Relaxed structures from a DFT study of interstitial Au in MgZnO2 (Pmc21)

They can include metastable forms and reference structures, such as a clean host or a free molecule. Learned potentials proposed many of the starting structures, and made any amorphous part.

A periodic cell (AuMg16O32Zn16, charge +3), relaxed in r2SCAN with forces of up to 0.22 eV/Å left:
65
Lattice="-6.5291 5.614 5.1527 -6.5291 5.614 -5.1527 -6.5291 -5.614 5.1527" pbc="T T T"
Mg -6.57 4.638 -2.629
O -8.175 3.739 -1.95
O -9.775 6.516 -1.967
O -5.029 3.705 -1.922
Mg -3.272 0.95 -0.072
Mg -10.027 1.069 -0.112
Mg -6.32 1.076 -0.116
Zn -11.397 3.729 0.039
Zn -4.962 3.744 0.035
Zn -8.174 3.842 -0.032
Mg -9.866 6.444 0.007
Mg -13.085 6.714 0.037
Zn -11.461 9.364 -0.004
O -13.072 4.759 0.39
O -8.173 1.509 0.496
O -11.563 1.916 0.629
O -4.788 1.93 0.627
O -11.389 7.505 0.563
O -13.084 10.325 0.56
O -9.789 4.615 0.674
O -6.567 4.631 0.67
O -10.153 -0.654 0.906
O -6.182 -0.64 0.916
Au -8.168 -0.591 1.018
Zn -14.706 1.657 2.355
Mg -13.03 4.717 2.415
Mg -3.252 -0.976 2.525
Zn -11.403 7.511 2.525
Zn -11.481 1.899 2.599
Zn -8.179 1.9 2.611
Zn -4.871 1.898 2.598
Mg -9.821 4.641 2.638
Mg -6.535 4.646 2.634
Zn -14.703 7.476 2.622
O -8.171 -1.789 2.784
O -14.716 3.757 2.822
Mg -10.002 -0.857 2.953
Mg -6.345 -0.853 2.961
O -16.372 6.526 3.117
O -13.035 6.525 3.114
O -9.802 6.547 3.126
O -4.791 -1.908 3.236
O -13.108 0.902 3.18
O -9.822 1.052 3.237
O -6.532 1.056 3.242
O -11.514 3.793 3.183
O -8.176 3.751 3.15
O -4.841 3.795 3.18
Zn -14.758 3.093 4.506
Mg -6.553 -4.668 5.078
Zn -8.175 3.758 5.133
Mg -13.03 0.851 5.155
Mg -9.802 1.103 5.184
Zn -11.418 3.754 5.151
Zn -8.175 -1.854 5.312
O -9.807 -0.852 5.535
O -8.176 -3.734 5.588
O -14.718 1.734 5.698
O -11.496 1.895 5.716
O -9.793 4.716 5.714
O -8.179 1.925 5.805
Mg -9.863 -0.889 7.556
Zn -14.708 1.831 7.69
Zn -11.472 1.899 7.68
O -13.08 0.938 8.276

A periodic cell (AuMg16O32Zn16, charge +1), relaxed in r2SCAN with forces of up to 0.18 eV/Å left:
65
Lattice="-6.5291 5.614 5.1527 -6.5291 5.614 -5.1527 -6.5291 -5.614 5.1527" pbc="T T T"
Mg -6.45 4.73 -2.645
Mg -9.818 4.663 -2.417
O -9.786 6.674 -2.292
O -8.073 3.713 -2.216
O -4.894 3.77 -2.015
Zn -7.722 3.508 -0.345
O -9.963 4.823 -0.31
Mg -9.816 6.755 -0.266
Zn -11.579 3.682 -0.175
Mg -6.482 0.889 -0.046
Mg -9.781 0.972 0.009
Zn -4.807 3.756 -0.045
Mg -13.016 6.562 0.033
Zn -11.414 9.387 0.004
Mg -3.242 1.121 0.437
O -8.094 1.816 0.544
O -11.416 1.889 0.58
O -4.99 1.924 0.611
O -13.043 4.694 0.611
O -6.461 4.658 0.576
O -11.397 7.508 0.588
O -13.042 10.355 0.557
Au -9.217 4.363 1.464
Zn -14.681 7.371 2.533
Mg -9.801 -0.944 2.558
Mg -6.605 -0.926 2.595
Zn -8.17 1.839 2.561
Zn -11.414 1.944 2.584
Zn -14.556 1.971 2.592
Zn -5.015 1.951 2.567
Mg -13.032 4.647 2.581
Mg -16.329 4.661 2.584
Mg -6.551 4.67 2.572
Zn -11.353 7.481 2.592
O -4.994 -1.927 2.971
O -9.8 0.935 3.142
O -13.014 6.527 3.143
O -8.2 -1.864 3.157
O -13.029 0.93 3.202
O -6.553 0.939 3.22
O -14.689 3.811 3.201
O -8.251 3.785 3.232
O -4.925 3.797 3.182
O -16.313 6.53 3.198
O -11.525 3.723 3.402
O -9.818 6.675 3.522
Mg -9.961 4.777 3.76
Mg -6.515 -4.63 5.106
Zn -8.147 -1.846 5.127
Mg -9.792 0.922 5.111
Mg -13.092 0.922 5.165
Zn -14.719 3.764 5.178
Zn -11.608 3.6 5.437
Zn -8.101 3.705 5.438
O -8.16 1.815 5.706
O -14.732 1.859 5.728
O -9.825 4.692 5.742
O -8.041 -3.675 5.784
O -9.758 -0.921 5.769
O -11.428 1.733 5.764
O -16.338 4.723 5.755
O -13.125 4.713 5.807
Zn -14.785 1.841 7.75
Zn -11.441 1.774 7.736
O -13.114 0.911 8.302

A periodic cell (AuMg16O32Zn16, charge +2, atomic moments summing to 0.9 μB), relaxed in r2SCAN with forces of up to 0.23 eV/Å left:
65
Lattice="-6.5291 5.614 5.1527 -6.5291 5.614 -5.1527 -6.5291 -5.614 5.1527" pbc="T T T"
Mg -6.436 4.789 -2.906
O -8.064 3.751 -2.307
O -9.801 6.488 -1.959
O -5.057 3.787 -1.905
Zn -7.188 3.854 -0.697
Zn -11.429 9.309 -0.079
Mg -9.862 0.794 0.006
Mg -6.48 0.844 0.022
Zn -11.604 3.75 -0.006
Mg -9.841 6.649 0.004
Mg -3.257 1.012 0.105
Zn -4.717 3.699 0.099
Mg -13.051 6.54 0.066
O -13.08 10.345 0.335
O -11.446 1.841 0.605
O -4.932 1.849 0.631
O -11.472 7.514 0.638
O -8.152 1.571 0.696
O -13.14 4.686 0.667
O -6.359 4.741 0.668
Au -9.075 3.333 0.782
O -10.198 4.952 0.888
Mg -3.278 -0.965 2.53
Zn -14.719 7.374 2.522
Mg -9.853 -1.004 2.637
Mg -6.545 -0.992 2.62
Zn -4.913 1.833 2.615
Zn -14.695 1.868 2.643
Zn -11.459 1.875 2.619
Mg -16.323 4.636 2.595
Mg -13.111 4.631 2.627
Mg -6.543 4.667 2.638
Zn -11.469 7.512 2.606
Zn -8.153 1.696 2.775
Mg -9.954 4.808 2.894
O -8.253 3.727 3.112
O -4.905 3.724 3.121
O -8.194 -1.86 3.195
O -4.878 -1.872 3.2
O -13.075 0.869 3.199
O -9.858 0.878 3.206
O -14.728 3.734 3.236
O -16.331 6.508 3.206
O -13.083 6.528 3.212
O -6.496 0.865 3.259
O -11.507 3.718 3.251
O -9.831 6.679 3.309
Mg -6.573 -4.585 5.056
Zn -8.171 -1.895 5.164
Mg -9.822 0.937 5.168
Mg -13.037 1.006 5.183
Zn -14.719 3.725 5.211
Zn -11.476 3.709 5.223
Zn -8.199 3.717 5.188
O -14.706 1.83 5.743
O -8.179 1.851 5.69
O -9.814 4.705 5.683
O -8.146 -3.745 5.811
O -9.735 -0.903 5.795
O -11.405 1.858 5.781
O -16.396 4.598 5.825
O -13.081 4.639 5.821
Zn -14.733 1.891 7.713
Zn -11.421 1.856 7.745
O -13.089 0.953 8.272

A periodic cell (AuMg16O32Zn16, charge +3), relaxed in r2SCAN with forces of up to 0.12 eV/Å left:
65
Lattice="-6.5291 5.614 5.1527 -6.5291 5.614 -5.1527 -6.5291 -5.614 5.1527" pbc="T T T"
Mg -6.415 4.664 -2.524
O -8.059 3.676 -2.129
Mg -9.795 4.581 -2.129
O -9.827 6.609 -2.102
O -4.825 3.688 -2.008
Zn -11.603 3.668 -0.149
Zn -8.037 3.691 -0.101
Mg -12.936 0.965 -0.022
Mg -9.78 0.971 0.018
Mg -6.516 0.977 -0.009
Zn -4.851 3.704 -0.036
Mg -13.087 6.48 0.033
Mg -9.791 6.629 -0.013
Zn -11.413 9.375 0.013
O -9.816 4.643 0.077
O -6.496 4.711 0.484
O -11.462 7.467 0.52
O -11.392 1.896 0.605
O -8.155 1.893 0.619
O -13.126 4.591 0.599
O -13.045 10.333 0.631
O -5.017 1.928 0.745
Mg -3.428 0.979 1.065
Mg -9.975 4.513 2.031
Mg -6.505 4.699 2.431
Mg -6.546 -0.912 2.501
O -9.666 6.454 2.476
Zn -11.406 7.464 2.524
Mg -9.774 -0.954 2.551
Zn -11.384 1.89 2.588
Zn -8.213 1.88 2.604
Mg -13.059 4.64 2.573
Zn -14.666 7.321 2.651
Zn -5.133 2 2.756
O -8.32 3.927 2.93
Zn -14.615 1.921 2.992
O -8.143 -1.867 3.089
O -4.986 -1.901 3.07
O -13.013 0.922 3.121
O -14.715 3.799 3.122
O -11.396 3.778 3.118
O -9.795 0.909 3.17
O -6.63 0.913 3.231
O -4.949 3.844 3.195
O -16.335 6.519 3.208
O -12.98 6.505 3.178
Au -8.648 5.555 4.15
Zn -8.222 -1.936 5.052
Mg -9.777 0.898 5.13
Mg -12.958 0.962 5.091
Zn -11.392 3.761 5.117
Zn -14.674 3.881 5.119
O -8.328 -4.001 5.379
O -14.615 1.92 5.461
O -9.777 -0.977 5.738
O -11.368 1.875 5.685
O -16.328 4.711 5.746
O -13.014 4.726 5.7
O -8.166 1.744 5.796
Zn -8.109 3.611 5.868
O -9.794 4.642 6
Zn -14.523 2.015 7.441
Zn -11.354 1.866 7.643
Mg -9.825 -0.947 7.705
O -13.035 0.942 8.254

A periodic cell (AuMg16O32Zn16, charge +3), relaxed in r2SCAN with forces of up to 0.11 eV/Å left:
65
Lattice="-6.5291 5.614 5.1527 -6.5291 5.614 -5.1527 -6.5291 -5.614 5.1527" pbc="T T T"
Mg -9.51 4.519 -2.649
Mg -6.444 4.628 -2.551
O -9.997 6.464 -2.122
O -8.004 3.673 -1.91
O -4.839 3.685 -1.947
Mg -6.602 1.034 -0.42
Mg -3.125 0.85 -0.195
Mg -13.031 0.946 -0.002
Mg -9.75 0.972 0.034
Zn -4.867 3.717 0.042
Mg -9.737 6.541 -0.022
Zn -11.283 3.698 0.106
Zn -8.039 3.72 0.068
Zn -11.32 9.532 0.125
O -4.889 1.669 0.361
O -13.05 4.568 0.434
O -11.36 7.529 0.446
O -9.708 4.681 0.515
Mg -13.114 6.59 0.464
O -8.075 1.823 0.561
O -11.401 1.852 0.56
O -6.443 4.705 0.608
O -13.005 10.313 0.637
Au -5.042 0.127 1.715
Mg -13.012 4.518 2.462
Mg -9.702 4.606 2.491
Zn -11.298 7.495 2.494
Mg -9.756 -0.972 2.604
Zn -11.436 1.786 2.554
Zn -8.181 1.834 2.551
Zn -14.703 1.861 2.57
Mg -16.286 4.713 2.634
Mg -6.475 4.743 2.563
Zn -14.785 7.489 2.552
O -13.032 6.48 2.757
O -4.896 -1.617 2.985
O -11.352 3.703 3.021
O -9.731 6.481 3.021
O -8.063 3.736 3.076
O -13.099 0.894 3.156
O -9.809 0.892 3.162
O -14.652 3.742 3.179
O -16.364 6.598 3.221
O -8.243 -1.96 3.27
O -4.862 3.888 3.255
Zn -5.193 2.074 3.421
Mg -6.679 -0.955 3.542
O -6.73 0.976 3.581
Zn -11.216 3.632 4.964
Zn -7.995 3.676 5.04
Mg -13.019 0.945 5.116
Mg -9.8 0.929 5.126
Zn -14.594 3.76 5.181
Zn -8.344 -2.014 5.269
O -12.831 4.836 5.529
O -14.649 1.876 5.657
O -11.415 1.872 5.713
O -9.619 4.612 5.653
O -8.166 -3.847 5.773
O -9.814 -0.922 5.825
O -8.263 1.899 5.78
O -16.173 4.725 5.795
Zn -14.637 1.874 7.642
Zn -11.437 1.908 7.667
O -13.026 0.996 8.332

A periodic cell (AuMg16O32Zn16, charge +3, atomic moments summing to 1.9 μB), relaxed in r2SCAN with forces of up to 0.18 eV/Å left:
65
Lattice="-6.5291 5.614 5.1527 -6.5291 5.614 -5.1527 -6.5291 -5.614 5.1527" pbc="T T T"
Mg -6.439 4.673 -2.49
O -8.105 3.679 -2.156
O -9.825 6.614 -2.17
Mg -9.822 4.614 -2.139
O -4.838 3.699 -2.033
Zn -11.565 3.707 -0.119
Zn -8.059 3.683 -0.081
Zn -4.849 3.714 -0.063
Mg -9.793 6.675 -0.118
Mg -9.768 0.947 0.007
Mg -6.516 0.95 -0.013
Zn -11.432 9.374 0.003
Mg -12.895 1.015 0.097
O -9.8 4.695 0.092
O -6.497 4.735 0.411
O -11.452 7.472 0.526
O -11.325 1.928 0.609
O -8.147 1.867 0.573
O -13.09 4.63 0.607
O -13.086 10.334 0.633
O -5.026 1.938 0.705
Mg -3.413 1.023 0.966
Mg -9.922 4.547 2.077
Mg -6.467 4.67 2.36
Mg -9.772 -0.957 2.548
Mg -6.564 -0.942 2.507
Zn -11.426 7.468 2.527
Zn -11.346 1.89 2.593
Zn -8.189 1.87 2.576
Mg -13.04 4.644 2.573
Zn -14.584 1.94 2.654
Zn -5.126 1.98 2.714
O -9.734 6.428 2.701
Zn -14.692 7.292 2.679
O -8.22 3.86 2.807
O -8.158 -1.877 3.135
O -4.989 -1.917 3.08
O -13.007 0.947 3.09
O -14.695 3.785 3.119
O -11.375 3.774 3.107
O -9.772 0.901 3.176
O -6.612 0.89 3.216
O -4.942 3.825 3.185
O -16.388 6.505 3.197
O -12.998 6.505 3.18
Au -8.452 5.495 4.243
Mg -13.019 1.002 5.05
Zn -8.192 -1.898 5.104
Mg -9.798 0.894 5.136
Zn -11.426 3.744 5.088
Zn -14.689 3.826 5.099
Mg -6.556 0.886 5.174
O -14.656 1.906 5.563
O -8.176 -3.865 5.678
O -9.791 -0.972 5.748
O -11.407 1.863 5.702
O -16.337 4.694 5.739
O -13.036 4.698 5.702
O -8.181 1.721 5.818
O -9.813 4.686 5.857
Zn -8.151 3.575 5.956
Zn -14.655 1.992 7.511
Mg -9.814 -0.969 7.711
Zn -11.404 1.86 7.653
O -13.143 0.88 8.345

A periodic cell (AuMg16O32Zn16, charge +2, atomic moments summing to 0.9 μB), relaxed in r2SCAN with forces of up to 0.22 eV/Å left:
65
Lattice="-6.5291 5.614 5.1527 -6.5291 5.614 -5.1527 -6.5291 -5.614 5.1527" pbc="T T T"
Mg -6.497 4.666 -2.605
Mg -9.737 4.659 -2.535
O -4.862 3.796 -1.969
O -8.116 3.784 -1.947
O -9.783 6.579 -1.945
Zn -11.414 3.749 0.048
Zn -8.134 3.759 0.028
Zn -4.898 3.767 0.004
Mg -9.764 6.649 0.035
Zn -11.407 9.421 0.024
Mg -6.537 0.936 0.067
Mg -9.769 0.957 0.079
Mg -3.316 0.968 0.089
Mg -13.104 6.739 0.189
O -11.43 1.874 0.56
O -8.155 1.884 0.632
O -4.929 1.9 0.649
O -9.795 4.745 0.559
O -6.518 4.706 0.638
O -13.049 4.773 0.578
O -13.056 10.352 0.576
O -11.389 7.546 0.65
Zn -11.459 1.831 2.548
Zn -14.668 1.859 2.522
Mg -16.24 4.656 2.517
Mg -9.859 4.669 2.529
Mg -9.713 -0.945 2.63
Zn -8.318 2.037 2.579
Zn -4.803 2.078 2.593
Mg -13.045 4.673 2.575
Mg -6.541 4.704 2.601
Zn -11.499 7.546 2.632
Zn -14.653 7.53 2.654
Au -5.935 -0.327 3.043
O -4.854 -2.075 3.093
O -8.091 -1.993 3.115
O -14.656 3.723 3.132
O -11.44 3.712 3.121
O -13.078 0.912 3.167
O -9.818 0.949 3.207
O -8.218 3.899 3.185
O -4.842 3.917 3.191
O -13.066 6.519 3.228
O -16.178 6.452 3.276
O -9.984 6.458 3.281
O -6.615 1.508 3.37
Mg -6.544 -4.623 5.126
Zn -8.132 -1.831 5.102
Mg -13.082 0.902 5.107
Zn -14.797 3.816 5.053
Zn -11.304 3.794 5.053
Mg -9.844 1.018 5.172
Zn -8.171 3.803 5.162
O -8.181 -3.719 5.7
O -9.77 -0.878 5.711
O -13.031 4.6 5.748
O -11.55 1.935 5.849
O -8.257 1.948 5.833
O -16.305 4.717 5.821
O -9.799 4.721 5.82
O -14.599 1.957 5.87
Mg -13.109 3.035 7.001
Zn -11.233 1.569 7.809
Zn -14.959 1.7 7.896
O -13.086 1.046 8.266

A periodic cell (AuMg16O32Zn16, charge +2, atomic moments summing to 0.9 μB), relaxed in r2SCAN:
65
Lattice="-6.5291 5.614 5.1527 -6.5291 5.614 -5.1527 -6.5291 -5.614 5.1527" pbc="T T T"
Mg -6.613 4.546 -2.53
O -8.248 3.707 -1.975
O -4.92 3.758 -2.029
O -9.847 6.548 -2.002
Mg -9.769 0.932 -0.199
Zn -4.915 3.713 -0.054
Zn -11.45 3.847 -0.122
Mg -6.576 0.994 0.002
Mg -3.296 0.993 0.014
O -11.487 1.856 -0.021
Zn -8.236 3.741 -0.003
Mg -13.035 6.592 0
Mg -9.831 6.604 -0.043
Zn -11.452 9.38 0.038
O -6.562 4.609 0.538
O -8.245 1.857 0.584
O -4.937 1.853 0.592
O -13.064 4.701 0.593
O -9.85 4.726 0.576
O -11.431 7.508 0.604
O -13.091 10.407 0.579
Au -12.181 1.377 1.795
Zn -8.119 1.86 2.549
Mg -6.554 4.55 2.469
Mg -9.779 4.77 2.535
Mg -9.825 -0.924 2.576
Mg -6.609 -0.911 2.597
Mg -3.272 -0.925 2.573
Zn -14.78 1.875 2.586
Zn -4.934 1.882 2.564
Mg -13.075 4.667 2.572
Zn -14.629 7.483 2.591
Zn -11.43 7.481 2.581
O -16.317 6.488 2.949
O -4.939 -1.822 3.03
O -8.203 -1.851 3.174
O -6.533 0.941 3.193
O -14.687 3.734 3.151
O -4.955 3.744 3.21
O -8.216 3.751 3.157
O -13.05 6.527 3.195
O -9.779 6.588 3.204
O -11.397 3.948 3.307
O -13.253 0.785 3.376
O -9.6 0.85 3.436
Zn -10.824 2.223 3.609
Mg -6.72 -4.723 4.69
Zn -8.156 -1.886 5.149
Zn -8.197 3.743 5.143
Zn -14.742 3.778 5.128
Mg -13.092 0.93 5.361
Zn -11.492 3.978 5.389
Mg -9.666 0.828 5.492
O -11.354 1.924 5.578
O -8.122 -3.784 5.702
O -14.75 1.907 5.675
O -16.366 4.759 5.74
O -9.812 -1.061 5.8
O -8.088 1.915 5.777
O -9.76 4.741 5.769
O -13.175 4.759 5.795
Zn -14.804 1.965 7.614
Mg -9.833 -1.064 7.746
Zn -11.411 1.913 7.701
O -13.104 0.896 7.923

A periodic cell (AuMg16O32Zn16, charge +1), relaxed in r2SCAN with forces of up to 0.11 eV/Å left:
65
Lattice="-6.5291 5.614 5.1527 -6.5291 5.614 -5.1527 -6.5291 -5.614 5.1527" pbc="T T T"
Mg -6.512 4.668 -2.566
O -8.187 3.763 -2.128
O -4.944 3.689 -1.98
O -9.763 6.529 -1.953
Mg -9.949 0.856 -0.346
Mg -6.509 0.913 -0.167
Zn -8.17 3.829 -0.125
Mg -3.301 0.959 -0.021
O -8.191 1.867 0.027
Zn -11.419 3.693 -0.013
Zn -4.923 3.731 -0.01
Mg -9.771 6.566 0.007
Zn -11.475 9.313 -0.025
Mg -12.933 6.409 0.312
O -11.435 1.805 0.523
O -4.955 1.834 0.562
O -9.793 4.674 0.59
O -6.556 4.71 0.553
O -11.363 7.482 0.633
O -13.022 10.333 0.635
O -13.071 4.529 0.657
Au -8.887 1.436 1.868
Mg -9.863 -1.053 2.535
Zn -4.819 1.818 2.526
Zn -14.706 1.854 2.546
Zn -11.511 1.857 2.539
Mg -6.501 4.775 2.511
Mg -6.562 -0.922 2.578
Mg -3.327 -0.931 2.601
Mg -13.078 4.53 2.601
Mg -9.776 4.626 2.572
Zn -14.682 7.482 2.557
Zn -11.372 7.454 2.595
O -16.366 6.487 2.876
O -13.05 6.459 2.987
O -8.19 -1.861 3.123
O -4.975 3.707 3.127
O -4.932 -1.853 3.165
O -13.1 0.915 3.155
O -14.728 3.712 3.191
O -11.404 3.714 3.16
O -9.78 6.498 3.178
O -8.087 3.995 3.345
O -10.028 0.749 3.372
O -6.274 0.824 3.452
Zn -7.411 2.283 3.59
Mg -6.569 -4.661 5.136
Zn -8.184 -1.911 5.101
Mg -13.068 0.977 5.106
Zn -11.47 3.741 5.14
Zn -14.72 3.73 5.175
Mg -9.809 0.912 5.309
Zn -8.218 3.938 5.402
O -8.085 1.893 5.6
O -8.201 -3.784 5.723
O -9.805 -1.005 5.743
O -14.681 1.855 5.75
O -11.457 1.878 5.706
O -16.384 4.685 5.67
O -13.093 4.724 5.738
O -9.903 4.737 5.8
Mg -9.82 -1.069 7.678
Zn -14.695 1.862 7.726
Zn -11.5 1.941 7.654
O -13.044 0.97 8.332

A periodic cell (AuMg16O32Zn16, charge +3), relaxed in r2SCAN with forces of up to 0.18 eV/Å left:
65
Lattice="-6.5291 5.614 5.1527 -6.5291 5.614 -5.1527 -6.5291 -5.614 5.1527" pbc="T T T"
Mg -6.49 4.661 -2.602
Mg -9.717 4.645 -2.547
O -4.849 3.791 -1.962
O -8.108 3.777 -1.94
O -9.834 6.556 -1.947
Zn -11.355 3.727 0.049
Zn -8.121 3.769 0.035
Zn -4.891 3.775 0.01
Mg -9.768 6.654 0.041
Zn -11.403 9.435 0.039
Mg -9.769 0.957 0.084
Mg -6.54 0.962 0.051
Mg -3.324 0.976 0.095
Mg -13.115 6.783 0.179
O -13.022 4.795 0.451
O -11.432 1.873 0.561
O -8.159 1.892 0.63
O -6.505 4.71 0.646
O -9.784 4.754 0.573
O -11.395 7.553 0.643
O -13.055 10.359 0.578
O -4.936 1.907 0.657
Zn -11.472 1.828 2.55
Zn -14.688 1.853 2.535
Mg -16.24 4.643 2.535
Mg -13.039 4.673 2.511
Mg -9.852 4.674 2.544
Mg -9.709 -0.936 2.631
Zn -8.345 2.04 2.57
Zn -4.844 2.076 2.594
Mg -6.541 4.711 2.606
Zn -11.5 7.548 2.628
Zn -14.654 7.527 2.653
Au -5.977 -0.392 3.034
O -4.855 -2.075 3.09
O -8.051 -1.966 3.117
O -14.632 3.724 3.142
O -11.452 3.72 3.119
O -13.098 0.911 3.159
O -9.833 0.951 3.212
O -8.211 3.887 3.189
O -4.849 3.903 3.203
O -13.064 6.5 3.211
O -6.649 1.425 3.331
O -16.175 6.447 3.279
O -9.981 6.473 3.285
Zn -11.303 3.801 5.047
Mg -6.55 -4.617 5.133
Zn -8.152 -1.839 5.101
Mg -13.083 0.892 5.095
Zn -14.778 3.828 5.064
Mg -9.85 1.023 5.175
Zn -8.168 3.817 5.165
O -8.189 -3.708 5.715
O -9.758 -0.875 5.725
O -11.563 1.946 5.849
O -8.266 1.961 5.832
O -16.289 4.715 5.822
O -9.803 4.726 5.814
O -14.592 1.969 5.864
O -12.99 4.649 5.891
Mg -13.09 2.953 6.985
Zn -11.228 1.55 7.812
Zn -14.962 1.707 7.893
O -13.089 1.062 8.264

A periodic cell (AuMg16O32Zn16, charge +1), relaxed in r2SCAN with forces of up to 0.30 eV/Å left:
65
Lattice="-6.5291 5.614 5.1527 -6.5291 5.614 -5.1527 -6.5291 -5.614 5.1527" pbc="T T T"
Mg -6.493 4.626 -2.639
Mg -9.774 4.601 -2.182
O -8.07 3.689 -2.057
O -4.877 3.697 -2.003
O -9.78 6.62 -2.007
Zn -11.567 3.642 -0.104
Zn -7.989 3.652 -0.106
Mg -9.774 0.939 -0.042
Mg -6.438 0.969 -0.017
Zn -4.874 3.727 -0.006
Zn -11.416 9.448 -0.006
O -9.779 4.573 0.136
Mg -9.776 6.592 0.064
O -11.482 7.527 0.402
O -11.42 1.812 0.549
O -8.13 1.82 0.548
O -13.042 4.69 0.604
O -6.509 4.69 0.606
O -13.085 10.326 0.555
O -3.242 -0.855 0.819
O -4.967 1.955 0.813
Mg -3.245 1.191 1.193
Mg -9.778 4.318 2.08
O -9.772 6.438 2.269
Zn -11.483 7.521 2.397
Mg -6.53 -0.988 2.512
Zn -11.402 1.769 2.529
Zn -8.156 1.776 2.526
Zn -14.66 7.435 2.536
Mg -9.778 -0.997 2.588
Mg -12.999 4.669 2.564
Mg -6.551 4.673 2.566
Zn -14.466 1.98 2.83
Zn -5.089 1.984 2.844
O -4.951 -1.924 3.097
O -11.381 3.666 3.061
O -8.171 3.671 3.059
O -16.295 6.533 3.149
O -8.147 -1.913 3.151
O -12.978 0.831 3.204
O -6.581 0.833 3.2
O -9.777 0.868 3.155
O -14.658 3.857 3.177
O -4.893 3.861 3.178
O -12.991 6.541 3.153
Au -9.774 5.744 4.159
Mg -6.583 -4.644 5.133
Zn -8.15 -1.883 5.147
Mg -12.982 0.92 5.148
Mg -9.776 0.938 5.113
Mg -6.57 0.919 5.144
Zn -11.41 3.714 5.114
Zn -8.13 3.711 5.112
Zn -14.676 3.834 5.146
O -14.599 1.914 5.557
O -9.777 -0.926 5.72
O -11.379 1.864 5.707
O -8.171 1.861 5.706
O -12.996 4.707 5.704
O -16.309 4.706 5.781
O -8.056 -3.659 5.957
Zn -14.592 1.91 7.556
Mg -9.774 -0.937 7.688
Zn -11.398 1.823 7.69
O -13.077 0.933 8.302

A periodic cell (AuMg16O32Zn16, charge +3), relaxed in r2SCAN with forces of up to 0.25 eV/Å left:
65
Lattice="-6.5291 5.614 5.1527 -6.5291 5.614 -5.1527 -6.5291 -5.614 5.1527" pbc="T T T"
Mg -6.545 4.607 -2.861
O -8.115 3.782 -2.002
O -4.974 3.781 -2.007
O -9.815 6.536 -2.021
Zn -11.441 3.766 -0.081
Zn -11.39 9.333 -0.055
Mg -6.542 0.83 -0.005
Mg -9.746 0.897 0.035
Mg -3.347 0.898 0.03
Zn -8.182 3.66 0.001
Zn -4.909 3.674 -0.004
Mg -13.07 6.64 0.023
Mg -9.795 6.574 -0.048
O -13.069 10.344 0.349
O -11.387 1.876 0.441
O -13.076 4.714 0.474
O -9.796 4.684 0.49
O -8.129 1.81 0.583
O -4.959 1.821 0.579
O -11.407 7.491 0.61
O -6.548 4.521 0.858
Zn -14.825 1.911 2.401
Zn -11.332 1.904 2.423
Mg -13.07 4.634 2.462
Mg -9.833 4.638 2.461
Mg -9.804 -0.972 2.582
Mg -3.286 -0.972 2.583
Zn -8.175 1.931 2.561
Zn -4.912 1.93 2.558
Zn -14.62 7.49 2.577
Zn -11.514 7.484 2.577
Mg -6.543 -0.767 2.697
O -13.082 1.03 2.762
Mg -6.543 4.714 2.804
O -8.109 -1.928 3.028
O -4.98 -1.93 3.034
O -9.8 0.921 3.133
O -14.695 3.732 3.066
O -11.448 3.731 3.071
O -8.231 3.795 3.144
O -4.855 3.794 3.14
O -6.542 1.052 3.218
O -16.164 6.439 3.221
O -9.968 6.439 3.213
O -13.07 6.466 3.175
Au -13.095 0.374 4.676
Zn -14.813 3.776 4.988
Zn -11.321 3.769 4.994
Mg -6.542 -4.571 5.08
Zn -8.183 -1.84 5.068
Mg -9.822 0.969 5.107
Zn -8.222 3.723 5.101
O -8.233 -3.735 5.574
O -9.823 -0.922 5.645
O -14.662 1.863 5.757
O -11.456 1.885 5.785
O -8.202 1.879 5.763
O -13.071 4.492 5.818
O -16.331 4.656 5.776
O -9.807 4.663 5.777
Mg -13.069 2.601 6.641
Mg -9.783 -0.972 7.614
Zn -11.161 1.773 7.935
Zn -14.963 1.772 7.955
O -13.067 1.104 8.195

A periodic cell (AuMg16O32Zn16, charge +2, atomic moments summing to 0.9 μB), relaxed in r2SCAN with forces of up to 0.15 eV/Å left:
65
Lattice="-6.5291 5.614 5.1527 -6.5291 5.614 -5.1527 -6.5291 -5.614 5.1527" pbc="T T T"
Mg -9.796 4.677 -2.558
Mg -6.506 4.548 -2.536
O -8.184 3.75 -1.968
O -4.856 3.74 -1.924
O -9.816 6.534 -1.928
Mg -6.511 0.989 -0.021
Mg -3.299 0.981 0.022
Zn -8.127 3.788 0.011
Mg -13.048 6.615 0.034
Mg -9.762 6.623 0.031
Zn -11.43 9.335 -0.04
Zn -4.892 3.759 0.055
Mg -9.776 0.938 0.238
Zn -11.383 4.002 0.26
Mg -13.203 0.836 0.382
O -11.513 1.936 0.458
O -8.117 1.915 0.545
O -4.909 1.89 0.622
O -13.117 4.75 0.637
O -6.499 4.767 0.611
O -11.408 7.474 0.611
O -9.696 4.772 0.667
O -13.059 10.17 0.672
Mg -9.788 -1.066 2.488
Zn -8.06 1.964 2.487
Mg -6.558 -0.849 2.557
Zn -14.768 1.877 2.618
Zn -11.445 1.917 2.586
Zn -4.905 1.869 2.599
Mg -16.262 4.57 2.639
Mg -13.074 4.696 2.594
Mg -9.73 4.711 2.62
Mg -6.516 4.699 2.602
Zn -14.622 7.508 2.611
Zn -11.406 7.491 2.581
O -9.758 0.894 2.791
O -13.077 0.877 2.962
O -11.402 3.802 3.047
O -4.891 3.762 3.138
O -8.125 -1.854 3.18
O -6.555 0.973 3.223
O -14.63 3.718 3.198
O -8.138 3.765 3.194
O -13.028 6.556 3.173
O -9.801 6.563 3.214
O -4.938 -1.667 3.332
O -16.167 6.43 3.394
Zn -5.497 -3.399 3.654
Mg -9.616 0.885 4.713
Mg -13.097 0.938 4.971
Zn -11.409 3.853 5.048
O -11.375 1.862 5.14
Zn -8.151 -1.867 5.165
Zn -14.637 3.747 5.171
Zn -8.183 3.73 5.168
O -8.223 1.835 5.726
O -16.312 4.615 5.71
O -13.014 4.724 5.748
O -8.253 -3.692 5.804
O -9.786 -0.824 5.751
O -14.616 1.863 5.761
O -9.799 4.705 5.768
Au -10.696 1.395 6.963
Zn -14.738 1.871 7.729
O -13.267 0.855 8.62
